derived from AMSET without the carriers' screening of phonons (r2SCAN's bands fitted to HSE06's, with spin-orbit coupling), and from the phonons' Boltzmann equation (r2SCAN+rVV10) gives Tl2InGaTe4 (space group I-42m) (temperature: 600, bands: hse06, carriers: electrons, doping: 19) a peak n-type ZT at 600 K with the lattice thermal conductivity scaled from 300 K of 1.82. derived from AMSET without the carriers' screening of phonons (r2SCAN's bands fitted to HSE06's, with spin-orbit coupling), and from the phonons' Boltzmann equation (r2SCAN+rVV10) gives ScSiTe3 (space group R-3) (temperature: 300) a peak n-type ZT at 600 K with the lattice thermal conductivity scaled from 300 K of 0.44. derived from AMSET without the carriers' screening of phonons (r2SCAN's bands fitted to HSE06's, with spin-orbit coupling), and from the phonons' Boltzmann equation (r2SCAN+rVV10) gives Si2Te3 (space group Cm) (temperature: 300) a peak n-type ZT at 600 K with the lattice thermal conductivity scaled from 300 K of 0.98. derived from AMSET without the carriers' screening of phonons (r2SCAN's bands fitted to HSE06's, with spin-orbit coupling), and from the phonons' Boltzmann equation (r2SCAN) gives sulvanite-type Cu3VTe4 (temperature: 300) a peak n-type ZT at 600 K with the lattice thermal conductivity scaled from 300 K of 0.67. derived from AMSET without the carriers' screening of phonons (r2SCAN's bands fitted to HSE06's, with spin-orbit coupling), and from the phonons' Boltzmann equation (r2SCAN+rVV10) predicts that PbSnS2 (space group P2_1/m) (temperature: 300) has a peak n-type ZT at 600 K with the lattice thermal conductivity scaled from 300 K of 0.74. derived from AMSET without the carriers' screening of phonons (r2SCAN's bands fitted to HSE06's, with spin-orbit coupling), and from the phonons' Boltzmann equation (r2SCAN) predicts that Hg3ZnS4 (space group I-42m) (temperature: 300) has a peak n-type ZT at 600 K with the lattice thermal conductivity scaled from 300 K of 0.42. derived from AMSET without the carriers' screening of phonons (r2SCAN's bands fitted to HSE06's, with spin-orbit coupling), and from the phonons' Boltzmann equation (r2SCAN+rVV10) gives RbTlIn2Se4 (space group I422) (temperature: 600, bands: hse06, carriers: electrons, doping: 19) a peak n-type ZT at 600 K with the lattice thermal conductivity scaled from 300 K of 0.82. derived from AMSET without the carriers' screening of phonons (r2SCAN's bands fitted to HSE06's, with spin-orbit coupling), and from the phonons' Boltzmann equation (r2SCAN+rVV10) predicts that Cd2ZnAsI3 (space group Pm) has a peak n-type ZT at 600 K with the lattice thermal conductivity scaled from 300 K of 0.37. derived from AMSET without the carriers' screening of phonons (r2SCAN's bands fitted to HSE06's, with spin-orbit coupling), and from the phonons' Boltzmann equation (r2SCAN+rVV10) predicts that α-SnSe (temperature: 300) has a peak n-type ZT at 600 K with the lattice thermal conductivity scaled from 300 K of 0.58. derived from AMSET without the carriers' screening of phonons (r2SCAN's bands fitted to HSE06's, with spin-orbit coupling), and from the phonons' Boltzmann equation (r2SCAN+rVV10) gives orthorhombic Sb2Se3 (temperature: 300) a peak n-type ZT at 600 K with the lattice thermal conductivity scaled from 300 K of 0.77. derived from AMSET without the carriers' screening of phonons (r2SCAN's bands fitted to HSE06's, with spin-orbit coupling), and from the phonons' Boltzmann equation (r2SCAN+rVV10) gives SrCaPbSe3 (space group I4mm) (temperature: 300) a peak n-type ZT at 600 K with the lattice thermal conductivity scaled from 300 K of 0.3. derived from AMSET without the carriers' screening of phonons (r2SCAN's bands fitted to HSE06's, with spin-orbit coupling), and from the phonons' Boltzmann equation (r2SCAN) gives Cu3Au3Ta2Te8 (space group R3m) (temperature: 300) a peak n-type ZT at 600 K with the lattice thermal conductivity scaled from 300 K of 0.85. derived from AMSET without the carriers' screening of phonons (r2SCAN's bands fitted to HSE06's, with spin-orbit coupling), and from the phonons' Boltzmann equation (r2SCAN+rVV10) predicts that ZrBr2 (space group R-3m) (temperature: 600, bands: hse06, carriers: electrons, doping: 19) has a peak n-type ZT at 600 K with the lattice thermal conductivity scaled from 300 K of 0.4. derived from AMSET without the carriers' screening of phonons (r2SCAN's bands fitted to HSE06's, with spin-orbit coupling), and from the phonons' Boltzmann equation (r2SCAN+rVV10) gives RbNaSn2Sb2 (space group P3m1) (temperature: 300) a peak n-type ZT at 600 K with the lattice thermal conductivity scaled from 300 K of 1.76. derived from AMSET without the carriers' screening of phonons (r2SCAN's bands fitted to HSE06's, with spin-orbit coupling), and from the phonons' Boltzmann equation (r2SCAN) gives Cu3Hg2Ga3Si4Te16 (space group P-4) (temperature: 300) a peak n-type ZT at 600 K with the lattice thermal conductivity scaled from 300 K of 0.49. derived from AMSET without the carriers' screening of phonons (r2SCAN's bands fitted to HSE06's, with spin-orbit coupling), and from the phonons' Boltzmann equation (r2SCAN+U+rVV10) predicts that SrNiO3 (space group C2/m) (temperature: 300) has a peak n-type ZT at 600 K with the lattice thermal conductivity scaled from 300 K of 0.14. derived from AMSET without the carriers' screening of phonons (r2SCAN's bands fitted to HSE06's, with spin-orbit coupling), and from the phonons' Boltzmann equation (r2SCAN+rVV10) gives Cu3TaTe4 (space group P-43m) (temperature: 300) a peak n-type ZT at 600 K with the lattice thermal conductivity scaled from 300 K of 0.86. derived from AMSET without the carriers' screening of phonons (r2SCAN's bands fitted to HSE06's, with spin-orbit coupling), and from the phonons' Boltzmann equation (r2SCAN+rVV10) gives KInSb4 (space group C2) (temperature: 300) a peak n-type ZT at 600 K with the lattice thermal conductivity scaled from 300 K of 1.96. derived from AMSET without the carriers' screening of phonons (r2SCAN's bands fitted to HSE06's, with spin-orbit coupling), and from the phonons' Boltzmann equation (r2SCAN+rVV10) gives Cd2GeTe4 (space group I-4) (temperature: 300) a peak n-type ZT at 600 K with the lattice thermal conductivity scaled from 300 K of 0.5. derived from AMSET without the carriers' screening of phonons (r2SCAN's bands fitted to HSE06's, with spin-orbit coupling), and from the phonons' Boltzmann equation (r2SCAN) predicts that KSnSb (space group P3m1) (temperature: 600, bands: hse06, carriers: electrons, doping: 19) has a peak n-type ZT at 600 K with the lattice thermal conductivity scaled from 300 K of 1.23. derived from AMSET without the carriers' screening of phonons (r2SCAN's bands fitted to HSE06's, with spin-orbit coupling), and from the phonons' Boltzmann equation (r2SCAN) predicts that SrZn2As2 (space group P-3m1) (temperature: 300) has a peak n-type ZT at 600 K with the lattice thermal conductivity scaled from 300 K of 0.4. derived from AMSET without the carriers' screening of phonons (r2SCAN's bands fitted to HSE06's, with spin-orbit coupling), and from the phonons' Boltzmann equation (r2SCAN+rVV10) gives ScGe2SbTe6 (space group R3) (temperature: 300) a peak n-type ZT at 600 K with the lattice thermal conductivity scaled from 300 K of 0.57.